formula & space group & case & lab value & method & remark & result \\
\hline
anatase-phase TiO$_2$ with 1 Ti replaced by Sc and 1 O replaced by Cl in a cell of 8 formula units & - & lowest-energy configuration found, zero stress, space group P1, axes of the ideal anatase cell with a ≤ b & - & GGA-PBEsol & not checked against measurements; functionals give different space groups & lattice constant a 3.806 Å; lattice constant b 3.891 Å; lattice constant c 9.659 Å; volume per formula unit 35.75 Å³; largest deviation of a cell angle from 90° 0.8 degrees \\
wurtzite GaN with Ti on 12.5% of the cation sites and compensating vacancies on 4.17% of the cation sites & - & stress-free, one quasi-random Ga40Ti6N48 cell & - & r²SCAN+rVV10 & not checked against measurements & lattice constant a 3.196 Å; lattice constant c 5.166 Å \\
rock-salt AlN co-doped with 4.17 at.% Li and 8.33 at.% Ti (cation basis) & - & 0 GPa, Al$_{42}$Ti$_4$Li$_2$N$_{48}$ quasirandom supercell, single configuration & - & GGA-PBEsol & not checked against measurements & lattice constant a 4.070 Å \\
Li2Si & R-3m & - & - & r²SCAN & - & lattice constant a (hexagonal axes) 4.347 Å; lattice constant c (hexagonal axes) 18.476 Å \\
wurtzite ZnO co-doped with Na (8.33% of cation sites) and Al (8.33% of cation sites) & - & 0 GPa, Zn$_{40}$Na$_4$Al$_4$O$_{48}$ quasirandom supercell, single configuration & - & DFT-LDA & not checked against measurements & lattice constant a 3.201 Å; lattice constant c 5.151 Å \\
Sn-doped polar orthorhombic ZrO$_2$ (Pca2₁) with Sn on 18.8% of cation sites & - & 0 GPa, Zr$_{26}$Sn$_6$O$_{64}$ quasirandom supercell, single configuration & - & r²SCAN & not checked against measurements & lattice constant a 5.346 Å; lattice constant b 5.055 Å; lattice constant c 5.110 Å \\
wurtzite Zn0.67Mg0.33O with Hf on 2.08% of the cation sites and compensating vacancies on 2.08% of the cation sites & - & stress-free, one quasi-random Zn30Mg16HfO48 cell & - & r²SCAN & not checked against measurements & lattice constant a 3.272 Å; lattice constant c 5.106 Å \\
rutile TiO$_2$ with 1 Ti replaced by Al and 1 by Ta in a supercell of 8 formula units & - & (110) film commensurately strained to a IrO$_2$ substrate, minimum-energy configuration among those examined, Cm symmetry, ideal rutile axes ordered a ≤ b & - & r²SCAN+rVV10 & not checked against measurements; for one orientation of the dopants & lattice constant a 4.491 Å; lattice constant b 4.491 Å; lattice constant c 3.161 Å; volume per formula unit 31.87 Å³; largest deviation of a cell angle from 90° 0.1 degrees \\
hexagonal wurtzite AlN containing scandium on 33.3% of cation sites, arranged as whole columns along [0001] & - & supercell of Al$_{32}$Sc$_{16}$N$_{48}$, σ$_{ij}$ = 0 for all components & - & DFT-LDA & - & lattice constant a 3.241 Å; lattice constant c 4.940 Å \\
zinc blende Al0.67Sc0.33N with B on 12.5% of the cation sites & - & stress-free, one quasi-random Al26Sc16B6N48 cell & - & r²SCAN & not checked against measurements & lattice constant a 4.467 Å \\
NaCl-type Al$_{0.67}$Sc$_{0.33}$N with La substituting 16.7% of the cations & - & 0 GPa, Al$_{24}$Sc$_{16}$La$_8$N$_{48}$ quasirandom supercell, single configuration & - & r²SCAN+rVV10 & not checked against measurements & lattice constant a 4.511 Å \\
GaN in the flat-layer P6_3/mmc-type hexagonal structure (planarity imposed), cation sites 6.25% occupied by Zr and 2.08% vacant for charge neutrality & - & 0 GPa, Ga$_{44}$Zr$_3$N$_{48}$ quasirandom supercell, single configuration & - & GGA-PBEsol & not checked against measurements & lattice constant a 3.329 Å; lattice constant c 4.749 Å \\
w-GaN:Sc with Sc at 33.3% of cation sites & - & (0001)-oriented film at -1% biaxial strain, single Ga$_{32}$Sc$_{16}$N$_{48}$ special quasirandom structure & - & DFT-LDA & not checked against measurements & lattice constant a 3.237 Å; lattice constant c 5.197 Å \\
Ge-doped polar orthorhombic Hf$_{0.25}$Zr$_{0.75}$O$_2$ (Pca2₁) with Ge on 3.12% of cation sites & - & 0 GPa, Zr$_{24}$Hf$_7$GeO$_{64}$ quasirandom supercell, single configuration & - & r²SCAN+rVV10 & not checked against measurements & lattice constant a 5.272 Å; lattice constant b 5.041 Å; lattice constant c 5.068 Å \\
B2 LaMg & Pm-3m & - & a = 3.96 Å (CsCl type, 298 K) & RPBE & - & lattice constant a 4.017 Å \\
layered hexagonal (held flat) Al0.83Sc0.17N with La on 4.17% of the cation sites & - & stress-free, one quasi-random Al38Sc8La2N48 cell & - & r²SCAN+rVV10 & not checked against measurements & lattice constant a 3.409 Å; lattice constant c 4.289 Å \\